Q: What does r²SCAN+rVV10 give for orthorhombic AgGa (Pmmn)?
A: The shear modulus of elasticity is 28 GPa and the E is 77 GPa.

Q: What does r²SCAN give for orthorhombic Sc2ZrO (Cmmm)?
A: The shear modulus of elasticity is 59 GPa and the E is 149 GPa.

Task: estimate the r²SCAN result for orthorhombic ErPtSi (Pnma).
Answer: shear modulus of elasticity 71 GPa and E 183 GPa

Task: estimate the r²SCAN result for triclinic CaSnGeO5 (P-1).
Answer: shear modulus of elasticity 56 GPa and E 145 GPa

Q: What does r²SCAN give for monoclinic Ca2CuIn3 (Cm)?
A: The shear modulus of elasticity is 29 GPa and the E is 72 GPa.

Q: What does r²SCAN give for tetragonal LaAg5F8 (I-4m2)?
A: The shear modulus of elasticity is 9 GPa and the E is 25 GPa.

Q: What does r²SCAN+D4 give for orthorhombic NbWS4 (Pmmn)?
A: The shear modulus of elasticity is 33 GPa and the E is 82 GPa.

Task: estimate the r²SCAN result for tetragonal Ho5Tl2Ga (I4/mcm).
Answer: shear modulus of elasticity 22 GPa and E 59 GPa

Task: estimate the r²SCAN+U result for Ba8LuCr7F40 (P1).
Answer: shear modulus of elasticity 22 GPa and E 56 GPa

Task: estimate the r²SCAN+rVV10 result for cubic Sc3ZrO6 (Ia-3).
Answer: shear modulus of elasticity 73 GPa and E 194 GPa

Task: estimate the r²SCAN+rVV10 result for rhombohedral CuSiSbTe (R3m).
Answer: shear modulus of elasticity 27 GPa and E 70 GPa

Q: What does r²SCAN+rVV10 give for orthorhombic TbGeBi (Cmcm)?
A: The shear modulus of elasticity is 41 GPa and the E is 104 GPa.

Q: What does r²SCAN give for trigonal LaInTeO6 (P-31c)?
A: The shear modulus of elasticity is 54 GPa and the E is 142 GPa.

Task: estimate the r²SCAN result for tetragonal Pt2CuSn (I4/mmm).
Answer: shear modulus of elasticity 58 GPa and E 158 GPa

Q: What does r²SCAN give for orthorhombic Zr4BN3 (Cmcm)?
A: The shear modulus of elasticity is 148 GPa and the E is 367 GPa.

Q: What does r²SCAN+rVV10 give for Cd5Te4Se (Imm2)?
A: The shear modulus of elasticity is 14 GPa and the E is 37 GPa.

Task: estimate the r²SCAN result for tetragonal NbPt2Zn (I4/mmm).
Answer: shear modulus of elasticity 59 GPa and E 164 GPa

Q: What does r²SCAN give for tetragonal Mg2Ir5SiB2 (P4/mbm)?
A: The shear modulus of elasticity is 127 GPa and the E is 328 GPa.

In the lab, LaFeO3 (Pnma) shows a Young's modulus of 213 GPa (ceramic).
Q: What does r²SCAN give for orthorhombic lanthanum ferrite?
A: The shear modulus of elasticity is 81 GPa and the E is 211 GPa.

Task: estimate the r²SCAN result for hexagonal CaRh6GeBi3 (P-6m2).
Answer: shear modulus of elasticity 49 GPa and E 132 GPa

Q: What does r²SCAN give for pseudobrookite-type trititanium pentoxide?
A: The shear modulus of elasticity is 68 GPa and the E is 183 GPa.

Q: What does r²SCAN give for orthorhombic ZrMoSi (Pnma)?
A: The shear modulus of elasticity is 107 GPa and the E is 269 GPa.

Q: What does r²SCAN+rVV10 give for orthorhombic YTe2S (Cmcm)?
A: The shear modulus of elasticity is 27 GPa and the E is 70 GPa.

Q: What does r²SCAN give for orthorhombic Pt5Al3 (Pbam)?
A: The shear modulus of elasticity is 72 GPa and the E is 195 GPa.

Q: What does r²SCAN give for trigonal KBiGeTe3 (P3m1)?
A: The shear modulus of elasticity is 20 GPa and the E is 49 GPa.

Task: estimate the r²SCAN+U result for rhombohedral LuY7Mo8F48 (R-3).
Answer: shear modulus of elasticity 14 GPa and E 23 GPa

Q: What does r²SCAN give for orthorhombic HfGaGe (Cmcm)?
A: The shear modulus of elasticity is 76 GPa and the E is 188 GPa.

Q: What does r²SCAN give for rhombohedral SrZrP2 (R-3m)?
A: The shear modulus of elasticity is 55 GPa and the E is 134 GPa.

Q: What does r²SCAN+rVV10 give for orthorhombic CdCr2SeS3 (Imm2)?
A: The shear modulus of elasticity is 32 GPa and the E is 85 GPa.

Q: What does r²SCAN give for orthorhombic SmFe2B6 (Immm)?
A: The shear modulus of elasticity is 170 GPa and the E is 400 GPa.

Q: What does r²SCAN give for SrRh4Sb12 (Im-3)?
A: The shear modulus of elasticity is 48 GPa and the E is 123 GPa.

Task: estimate the r²SCAN+rVV10 result for Mn5SiB2 (I4/mcm).
Answer: shear modulus of elasticity 139 GPa and E 330 GPa